Calculated properties

## AuPt₄, thin (101)-oriented layer, ≈10-Å-thick layer, film plane {531} in the underlying cubic frame, outermost Pt exchanged for Ni
DFT (PBEsol) results
net magnetization: 0.2 μB per atom

## CeCoSb₂ (P4/nmm)
DFT (PBEsol) results
net magnetization: 0.2 μB per atom

## Li₂N₂U(112̄0) surface (P3̄m1), 6.9 Å thick layer
DFT-LDA results
net magnetization: 0.3 μB per atom

## CaCoMoO₆Sr (I4̄)
DFT (PBEsol) results
net magnetization: 0.3 μB per atom

## La2CoMnO6 (P21/c), (010) surface, 5.4 Å film
HSE06 hybrid DFT results
net magnetization: 0.6 μB per atom

## MnPd₄(001) surface (I4/m), 3.9 Å thick layer
DFT (PBEsol) results
remark: not the ground state
net magnetization: 1.0 μB per atom

## FeCo6NiPd (Cm)
SCAN+rVV10 results
net magnetization: 1.7 μB per atom

## Co₄IrNi₃(112̄0) surface (P3m1), 6.3 Å thick layer
BLYP results
net magnetization: 1.1 μB per atom

## VAu8 (I4/mmm), (001) surface, 4.0 Å film
DFT (PBEsol) results
remark: not the ground state
net magnetization: 0.3 μB per atom

## FeGa₂Se₄ (I4̄2m)
DFT (PBEsol) results
net magnetization: 0.6 μB per atom

## MnFe2Pt8 (C2/m)
r2SCAN+rVV10 results
net magnetization: 1.2 μB per atom

## Ni₂P₂Tb (I4/mmm)
mBEEF results
net magnetization: 1.2 μB per atom

## Cu₂Ni₇ (P6̄2m)
BEEF-vdW results
net magnetization: 0.4 μB per atom

## Co₄Ir(101) surface (I4/mmm), 7.6 Å thick layer
DFT-LDA results
net magnetization: 1.3 μB per atom

## PtU (Cmcm)
r2SCAN meta-GGA results
remark: doubtful: this method may have relaxed the cell to another structure than the given one
net magnetization: 0.6 μB per atom
measured: saturation moment per atom = 0.1 μB (CrB type, approximate, magnetization)

## F₂H₂OV₂ (C2/c)
DFT-LDA results
net magnetization: 0.6 μB per atom